* ordered Cd₀.₂₅Hg₀.₂₅Zn₀.₅S in P3m1: TM volume 22.3 Å3/atom
* Sr₂LaFe₃O₉ in P3̄m1: LDA+U net spin moment 0.87 Bohr magnetons per atom
* WTaAl₁₀ in P312: HSE06 volume 15.6 Å3/atom
* BaCdCu in P6̄m2: PET-OMat-S (machine-learned potential) (remark: without LO-TO splitting) top zone-centre optical mode 132 1/cm
* VPd₂Cu in P4/mmm: vdW-DF-C09 D(E) averaged from about 0.2 eV below to about 0.2 eV above EF 0.838 states/eV per atom, average band velocity magnitude at EF 3.627 10⁵ m/s
* CaZrPbO₅ in P1̄, +1.2% axial strain in the [100] direction: r2SCAN frequency of the lowest Γ-point optical mode (negative values denote imaginary frequencies) 64.16 1/cm, average ε∞ 4.766, directionally averaged long-wavelength refractive index 2.183
* TaSi5C6 in P3m1: PBEsol+SOC D(E) averaged from about 0.4 eV below to about 0.4 eV above EF 0.179 states/eV per atom
* Ca3InO in Pm-3m, at 6 GPa: r2SCAN volume 21.0 Å3/atom
* NbMoSi in Fmmm: r2SCAN+SOC volume 15.3 Å3/atom
* SrAl₂O₄ in C2, under biaxial strain of -0.75% in the (010) plane: PET-OMat-S (machine-learned potential) strain energy Es 0.765 meV per atom, average in-plane stress (tensile positive) -1.148 GPa
* Pt₃TeS₃Se₂ in Cm: r2SCAN+D3(BJ) volume 20.1 Å3/atom
* Cs₂SrCl₄ in I4/mmm: PET-OMat-S (machine-learned potential) elastic constant C44 5.24 GPa, νH 0.295, longitudinal sound speed in the polycrystalline material 3.024 km s⁻¹, isotropic aggregate VS 1.630 km s⁻¹, elastic Debye temperature θD 157.4 K
* Ga₂PBi in I4̄2d: MACE-MPA-0 (machine-learned potential) (remark: without LO-TO splitting) top zone-centre optical mode 316 1/cm
* 1T-HfS₂, pressurized to 2 GPa: r2SCAN+D3(BJ) volume 21.1 Å3/atom
* pyrochlore Lu₂Ti₂O₇ in Fd3̄m, under biaxial strain of -0.5% in the (001) plane: PET-OMat-S (machine-learned potential) volume 11.4 Å3/atom
* GaAlB₃N₅ in R3m, pressurized to 5 GPa: PBEsol calculated lowest direct bandgap 3.304 eV
* PbSn2ZnS4 in Cm, +1.5% biaxial strain in the (100) plane: r2SCAN (remark: without LO-TO splitting) top zone-centre optical mode 320 1/cm
* ordered Si₀.₅Ge₀.₅ in R3, pressurized to 5 GPa: BLYP volume 20.1 Å3/atom
* Pb₂In₂STe₄ in P3̄m1: HSE06 (remark: doubtful: it includes the strain energy of another functional's geometry) formation energy per atom -0.40 eV atom⁻¹
* Ba2AlNbO6 in Fm-3m: r2SCAN orientation-averaged phonon thermal conductivity at 300 K 8.980 W/(m K), average lattice thermal conductivity of the isotopically pure crystal at 300 K 9.019 W/(m K)
* BaCaGeS4 in P21/m: r2SCAN volume 25.7 Å3/atom
* Ba₄Zn in I4/m: r2SCAN frequency of the lowest Γ-point optical mode (negative values denote imaginary frequencies) 39.74 1/cm
* LuGa₂AlO₆ in R3̄: PBEsol frequency of the lowest Γ-point optical mode (negative values denote imaginary frequencies) 90.16 1/cm, average ε∞ 4.029, directionally averaged long-wavelength refractive index 2.007, double refraction (ne − no) -0.180
* Cd8S6SeTe in R3m, +2% uniaxial strain along [0001]: r2SCAN50 calculated lowest direct bandgap 2.686 eV, strain energy Es 2.482 meV per atom, uniaxial stress (tension positive) 1.527 GPa
* Y₄S₂TeSeH₄ in C2/m, fixed La₄S₂TeSeH₄ cell: r2SCAN total (electronic + ionic) dielectric constant 38.0
* TbSH in P4/nmm: PBEsol+SOC D(E) averaged from about 0.2 eV below to about 0.2 eV above EF 2.440 states/eV per atom, maximum atom-resolved spin moment 5.727 μB, magnitude of the largest atomic orbital magnetic moment 1.719 μB
* W₂VSe₄Te₂ in P3m1: HSE12 net spin moment 0.11 Bohr magnetons per atom
* Ga₂AlBP₄ in Amm2, -1.5% axial strain in the [010] direction: r2SCAN calculated lowest direct bandgap 1.230 eV
* V₂Au in C2/m, -1.6% axial strain in the [001] direction: PBEsol D(E) averaged from about 0.2 eV below to about 0.2 eV above EF 0.994 states/eV per atom, strain energy Es 1.160 meV per atom, uniaxial stress (tension positive) -1.560 GPa
* BaCu₂O₂ in I4₁/amd: PBEsol (remark: without LO-TO splitting) top zone-centre optical mode 610 1/cm
* MnPt₂Ni₂ in C2/m: HSE06 D(E) averaged from about 0.4 eV below to about 0.4 eV above EF 0.430 states/eV per atom, electron spin polarization in an energy window around EF -24.41 %, maximum atom-resolved spin moment 4.173 μB
* Na₃Sr₃AsSb₂ in P6̄2m: PET-OMat-S (machine-learned potential) compression modulus 30 GPa